Calculated properties

According to r²SCAN, Y2TiPt9 (space group P4/mmm) has a colour parameter L* of 82, a CIELAB a* of 0.00, a b* of -3 and a CIELAB chroma of 3.
According to r²SCAN + spin-orbit coupling, CuMg4Al9Si9O36 (space group P2) has a magnitude of the valence-band spin splitting of 0.00 meV and a conduction-band spin splitting of 0.00 meV.
At the r²SCAN level, Ti3Cr8Al (space group R3m) shows a reflectivity (450 nm) of 61 %, a reflectivity (550 nm) of 65 %, a reflectivity (633 nm) of 66 % and a reflectivity (650 nm) of 66 %.
According to r²SCAN shifted to the HSE06 gap, Sr2P2S6 (space group No. 14) has a static refractive index n(0) of 2.19, an electronic dielectric constant of 4.81, a n(589 nm) of 2.27, a birefringence Δn at long wavelengths of 0.070, a refractive-index anisotropy at 589 nm of 0.076 and an Abbe no. of 21.
At the r²SCAN level, V2In (space group No. 139) shows a largest local spin moment inside an integration sphere of 1.38 μB.
According to r²SCAN+rVV10, BaSc2As2 (space group No. 139) has a bulk resistivity times mean free path along the axis where the product is largest of 220 ×10⁻¹⁶ Ω m².
According to r²SCAN, La2Mg3Ni2In (space group No. 8) has a real dielectric function ε1(633 nm) of -0.02 and an imaginary part of the relative permittivity at 633 nm of 27.
At the r²SCAN+rVV10 level, C12H11N3O5 (space group No. 4) shows a NN C–C separation of 1.37 Å.
According to r²SCAN+rVV10, HgBiAs (space group No. 156) has an interband part of Im ε(ω) at a photon energy of 3 eV of 16 and an interband part of Im ε(ω) at a photon energy of 5 eV of 3.1.
According to r²SCAN, Ti2MoRh (space group No. 123) has an orbital-resolved DOS at EF for Ti 3d (eV⁻¹ per Ti atom) of 0.62, an orbital-resolved DOS at EF for Mo 4d (eV⁻¹ per Mo atom) of 1.14 and an orbital-resolved DOS at EF for Rh 4d (eV⁻¹ per Rh atom) of 0.42.
According to r²SCAN, Ba2Pt6GaSb (space group C2/m) has an elastic constant C11 of 141 GPa, an elastic constant C12 of 78.2 GPa, an elastic constant C13 of 77.7 GPa, an elastic constant C22 of 147 GPa, an elastic constant C23 of 70.7 GPa and an elastic constant C33 of 155 GPa.
According to r²SCAN+rVV10, FrCu3SeS (space group No. 156) has a me* of 0.55 m₀.
At the r²SCAN+rVV10 level, ZrNiBi (space group No. 51) (remark: elastically unstable) shows a ρ_calc of 8.99 g/cm³.
At the r²SCAN level, Sr5Al2Bi (space group No. 140) shows a density of states at the Fermi energy including spin-orbit interaction of 0.41 per eV per atom.
According to HSE, K2Mo2O5(SeO3)2 (space group No. 62) has a calculated minimum vertical gap between the valence and conduction bands of 4.06 eV and a bandgap calculated with spin–orbit coupling (SOC) of 4.04 eV.
According to r²SCAN+rVV10, CsRbPb2Bi2 (space group Imm2) has an electron effective mass along a of 0.073 m₀, an electron effective mass along the b axis of 2.4 m₀ and an electron effective mass along [001] of 4.1 m₀.
According to r²SCAN, KPa2S3 (space group No. 194) has a cell volume per atom of 24 Å³/atom.
At the r²SCAN+rVV10 level, ordered FeTe0.75Se0.25 (space group No. 35) shows a calculated band gap of 0.4 eV.
According to r²SCAN+rVV10, Cs3PaCl8 (space group No. 121) has a convex hull distance ΔE_hull of 58 meV atom⁻¹, a cohesive energy per atom of 3.91 eV/atom, a ρ_calc of 3.66 g/cm³ and an energy of formation including the spin-orbit interaction of -2.275 eV/atom.
According to r²SCAN, Ni(IO3)2 (space group No. 4) has a conduction-band density-of-states effective mass of 9.8 m₀, an electron effective density of states (Nc) at room temperature of 7.7e+20 cm^-3, an energy difference from the first conduction band to the next with the same spin of 0.00 eV, a hole effective mass mh* of 20 m₀, a valence-band density-of-states effective mass of 14 m₀ and an effective valence band density of states (300 K) of 1.3e+21 cm^-3.
At the r²SCAN level, V4InGeC2 (space group No. 187) shows an orbital-resolved DOS at EF for V 3d (eV⁻¹ per V atom) of 0.91, an orbital-resolved DOS at EF for In 5s (eV⁻¹ per In atom) of 0.007, an orbital-resolved DOS at EF for In 5p (eV⁻¹ per In atom) of 0.11, an orbital-resolved DOS at EF for Ge 4s (eV⁻¹ per Ge atom) of 0.009, an orbital-resolved DOS at EF for Ge 4p (eV⁻¹ per Ge atom) of 0.21 and an orbital-resolved DOS at EF for C 2p (eV⁻¹ per C atom) of 0.050.
According to r²SCAN, Nb2Pd9Pt (space group P4/mmm) has an unscreened plasma frequency of 3.45 eV, a Fermi velocity vF (rms) of 4.59 ×10⁵ m/s, a ρλ of 21.5 ×10⁻¹⁶ Ω m², a smallest principal plasma frequency of 2.01 eV, a plasma frequency along the direction where it is highest of 3.99 eV and a resistivity scaling figure of merit ρλ for the best axis of 16.0 ×10⁻¹⁶ Ω m².
According to r²SCAN+rVV10, C13H11NOS (space group P21) has an absolute value of the nuclear quadrupole coupling constant of nitrogen of 2.92 MHz, a highest NQR transition frequency for N of 2.44 MHz, a sulfur electric field gradient (Vzz) of 15.8 ×10²¹ V/m², an EFG asymmetry parameter η at the S site of 0.41, an absolute value of the nuclear quadrupole coupling constant of sulfur of 26.5 MHz and a highest NQR transition frequency for S of 13.6 MHz.
According to r²SCAN shifted to the HSE06 gap, CsKNbF6 (space group P-31c) has a calculated energy difference ΔE (absorption onset minus band gap) of 5.53 eV, an optical absorption edge at 10 μm⁻¹ (direct transitions only) of 8.25 eV, a direct absorption coefficient at 589 nm of 0.00 per μm and a maximum theoretical PV efficiency for a 0.5-micrometer-thick absorber (direct absorption only) of 0.4 %.
According to r²SCAN, BaPdIn (space group P213) has a real dielectric function ε1(633 nm) of -2.9 and an imaginary part of the relative permittivity at 633 nm of 18.
According to r²SCAN, Hf6AuAl2 (space group No. 189) has an unscreened plasma frequency of 4.00 eV, a Fermi velocity vF (rms) of 4.39 ×10⁵ m/s, a ρλ of 13.9 ×10⁻¹⁶ Ω m², a smallest principal plasma frequency of 1.80 eV, a plasma frequency along the direction where it is highest of 6.44 eV and a resistivity scaling figure of merit ρλ for the best axis of 5.60 ×10⁻¹⁶ Ω m².
At the r²SCAN level, Sc2Ga3 (space group Cmcm) shows a Sc 3d PDOS per atom integrated over occupied states of 1.9, a mean energy of the filled scandium 3d states measured from the Fermi level of -1.71 eV, a Ga 4s PDOS per atom integrated over occupied states of 1.0, a mean energy of the filled gallium 4s states measured from the Fermi level of -7.22 eV, a Ga 4p PDOS per atom integrated over occupied states of 2.4 and a mean energy of the filled gallium 4p states measured from the Fermi level of -3.28 eV.
According to r²SCAN, Sr2Pt3AgAs4 (space group No. 115) has an As 4p PDOS per atom integrated over occupied states of 3.8 and a mean energy of the filled arsenic 4p states measured from the Fermi level of -3.82 eV.
At the r²SCAN+rVV10 level, Cs2PtSe2 (space group Immm) shows a cesium electric field gradient (Vzz) of 8.12 ×10²¹ V/m², an EFG asymmetry parameter η at the Cs site of 0.94, an absolute value of the nuclear quadrupole coupling constant of cesium of 0.673 MHz, a highest NQR transition frequency for Cs of 0.131 MHz, a selenium electric field gradient (Vzz) of -24.3 ×10²¹ V/m² and an EFG asymmetry parameter η at the Se site of 0.45.
According to r²SCAN, Sr4InGe (space group No. 15) has a volume scaling exponent of the magnetic moment of 2.12 and a bulk modulus under hydrostatic loading of 16.0 GPa.
According to r²SCAN+rVV10, Ba4US6 (space group R-3c) has a Ba 5p PDOS per atom integrated over occupied states of 6.0, a centre of gravity of the occupied Ba 5p states with respect to the top of the valence band of -13.31 eV, a U 6d PDOS per atom integrated over occupied states of 2.6, a U 5f PDOS per atom integrated over occupied states of 2.9, a centre of gravity of the occupied U 5f states with respect to the top of the valence band of -0.89 eV and a S 3p PDOS per atom integrated over occupied states of 5.1.
According to r²SCAN, Ra2BiIrO6 (space group No. 225) has an interband part of Im ε(ω) at a photon energy of 0.5 eV of 2.9, an interband part of Im ε(ω) at a photon energy of 0.75 eV of 0.20, an interband part of Im ε(ω) at a photon energy of 1 eV of 0.46, an interband part of Im ε(ω) at a photon energy of 1.25 eV of 0.57, an interband part of Im ε(ω) at a photon energy of 1.5 eV of 0.44 and an interband part of Im ε(ω) at a photon energy of 2 eV of 0.45.